Simulation summary

Cl diffusion along the Σ11 symmetric tilt grain boundary of fcc Rh with boundary plane (113) and tilt axis [11̄0]; r²SCAN (remark: this method missed its lab check); energy of substitutional Cl above the most favourable Cl configuration there 0.00 eV; energy of the Cl–vacancy complex on Rh sites above the most stable Cl configuration there 0.51 eV; excess energy of interstitial or interstitialcy Cl over the most favorable Cl state there 1.74 eV
ferroelectric orthorhombic HfO₂, N-Sr pair (NO–SrHf), defect charge +2, O site with CN = 3, C1 point symmetry; PBEsol at r2SCAN's lattice; average N–O bond length over 2 bonds to the defect N 1.355 Å
clean anatase-TiO₂(101) slab, C atom (bonded to H and 2 C; one of 6 alike) of intact adsorbed MgCp2, at a coverage of 0.86/nm²; PBEsol ΔSCF on r2SCAN+rVV10 geometries (remark: not checked against measurements; partly dissociated, with a bond stretched by over 18%); C 1s XPS chemical shift vs. C bonded to H, 2 C and Mg in gaseous Cp2Mg -1.22 eV
B₂H₆ + bare rutile SnO₂(110) system, coverage 0.78 per nm², reacted: split into B2H5 (on O) and H (on O), 2 B-H bonds opened; RPBE-D3//r2SCAN+rVV10 (remark: not checked against measurements; electrons probably enter the slab's conduction band, so it's sensitive to the cell and method; depends on the slab's thickness; other products may be lower); reaction energy for chemisorption from the gas, with reaction at the surface (negative = exothermic) -3.52 eV
cubic In₂O₃, N-Zn pair (NO–ZnIn), charge -1, C1 symmetry, local vibrational mode: the only one, mainly a stretch of In-N; RPBE at r2SCAN's lattice (remark: its lab check passed, but had no case like this); ω_harm 671 cm^-1
3C-SiC (space group F-43m), Cl on C's site, charge +2, 1 unpaired electron, no free-carrier scattering, 1e20 defects/cm³; r2SCAN + T-matrix and Boltzmann transport (remark: this method missed its lab check on dopants that give free carriers; the defect's scattering is probably a little low; leaves out scattering by the defect's spin or reorientation; may not be converged in the phonon mesh); thermal conductivity (lattice part, 200 K) 369 W/(m K); thermal conductivity (lattice part, 400 K) 186 W/(m K); thermal conductivity (lattice part, 600 K) 129 W/(m K)
Ru (space group P6₃/mmc), Al on one Ru site paired with F displaced from the center of a second, vacant Ru site, 3.60 Å pair in a 96-site cell, parent sites 4.27 Å apart, 3 host atoms common to both first shells, F–Ru coordination number 3; r²SCAN; change in relaxation volume upon pair formation -0.2 Å3; largest shift in position of any host atom 0.05 Å; q_Bader(Al) 1.99 e; minimum Al-Ru distance 2.65 Å; displacement of Al from the ideal lattice site 0.02 Å; q_Bader(F) -0.67 e
interstitial C atom in the subsurface layers of the Si/Ti-terminated Ti₅Si₃(0001) slab, 2.1 C atoms/nm², lowest-energy site 2.15–4.3 Å below the surface; rev-vdW-DF2 (remark: this method missed its lab check on pure metals); absorption energy (C referenced to gas-phase CH₄ − 2 H₂, negative = exothermic) -1.25 eV; energy with respect to surface-adsorbed C -2.07 eV
amorphous indium-gallium oxide (1:2 In:Ga), Ga atom (neighbours O at 1.83, 1.89 and 1.90 Å; H at 1.57 Å; nearest metal Ga at 3.12 Å; 1.57 Å from the defect) at interstitial H (charge -1; as H on metal; nearest metals Ga at 1.6 Å, Ga at 2.2 Å, Ga at 2.6 Å, In at 2.8 Å and Ga at 3.1 Å); r²SCAN (remark: such values missed their lab check; a learned potential made the glass; usually not the lowest form at this charge); ⁷¹Ga quadrupole coupling C_Q (eQV_zz/h) 18.6 MHz; quadrupolar asymmetry 0.12
amorphous indium-zinc oxide (1:2 In:Zn), Zn atom (bonded to 4 O; 3.17 Å from the defect) at interstitial H (charge -1; as H on metal; nearest metals Zn at 1.9 Å, In at 1.9 Å, Zn at 1.9 Å, Zn at 3.2 Å and Zn at 3.2 Å); r²SCAN (remark: such values missed their lab check; a learned potential made the glass; usually not the lowest form at this charge; includes a lasting rearrangement of the glass); ⁶⁷Zn quadrupole coupling C_Q (eQV_zz/h) 19.1 MHz; quadrupolar asymmetry 0.68
gas-phase dissociative electron attachment e⁻ + Sc(iPr)Cl2 → Sc(iPr)Cl⁻ (rearranged) + Cl; ωB97M-V//ωB97X-D3(BJ) (remark: not checked against measurements); thermochemical reaction threshold ΔE(0 K) 4.44 eV
the aqueous cleavage of the Si-Si bond of Si(OH)3-SiH2BH3⁻ (a cluster model of boron-doped silicon) by water, 3 further explicit waters, in pure water, associative path; ωB97M-V/SMD//B3LYP-D4 (remark: this method missed its lab check; the change with temperature is unreliable); Gibbs free energy barrier at 80 °C (largest rise from the reactants or any preceding minimum) 170.2 kJ/mol; common logarithm of the transition-state theory (TST) rate per bond per second in pure water at 80 °C -12.3; Gibbs free energy barrier at 160 °C (largest rise from the reactants or any preceding minimum) 185.9 kJ/mol; common logarithm of the transition-state theory (TST) rate per bond per second in pure water at 160 °C -9.5
O loss from MoO₂* to form MoO* and O* on the Si-terminated (112) facet of tetragonal-phase MoSi₂ already carrying 16.9 Si adatoms per nm², in-plane cell area 1.24 nm²; r2SCAN+rVV10//rev-vdW-DF2 (remark: the same calculation in rev-vdW-DF2 missed its lab check on clean surfaces' barriers; the surface itself rearranges; the layer rearranges into a lower form than its reference; the layer has a lower arrangement that the search missed; the barrier may be far too high, as the path may not begin at the reactant's lowest pose; the saddle has no imaginary mode on a rigid slab; counts from the reactant's rearranged layer); energy barrier for the surface reaction from the adsorbed initial state 0.42 eV; reverse Ea relative to isolated adsorbed products 0.55 eV
Al(CH₂CHCH₂)(C₂H₅)₂* dissociation to Al(C₂H₅)₂* + CH₂CHCH₂* on Ni₂Al₃(101̄1)-Al; rev-vdW-DF2; Al-C bond length in the transition state (breaking bond) 2.80 Å; ν_imag of the transition state (magnitude, slab frozen) 50 cm^-1; transition-state net Bader charge of the adsorbate -1.78 e; zero-point energy correction to the forward activation energy -0.02 eV
GaAs (gallium arsenide), Si-Si pair (SiAs–SiAs), charge -1, spin 1/2, about C2v symmetry, nucleus: Ga with 1 Si at 2.38 Å and 3 As at 2.46 to 2.48 Å, 2.38 Å from the atom with the most spin, mean of 4 alike; HSE06 (remark: probably depends on the cell's size; the isotropic part lacks core polarization); A_iso(⁶⁹Ga) -28.8 MHz; axial hyperfine coupling constant b of ⁶⁹Ga (with A∥ = a + 2b) -0.56 MHz
O + Ga(C₂H₅)₃ → OH + Ga(CH₃CH)(C₂H₅)₂ (abstraction, gas phase); transition-state theory with Eckart tunneling on PBE0-D3(BJ)//ωB97X-D3(BJ) (remark: in ωB97M-V at 300 °C it's limited by collisions, so only an upper bound; overstated, as the saddle lies below the reactants; the pair may be trapped as a complex); base-10 logarithm of the limiting high-pressure rate constant k∞ in cm³ molecule⁻¹ s⁻¹ at 100 °C -9.2; base-10 logarithm of the limiting high-pressure rate constant k∞ in cm³ molecule⁻¹ s⁻¹ at 200 °C -9.2; base-10 logarithm of the limiting high-pressure rate constant k∞ in cm³ molecule⁻¹ s⁻¹ at 300 °C -9.1; base-10 logarithm of the limiting high-pressure rate constant k∞ in cm³ molecule⁻¹ s⁻¹ at 400 °C -9.1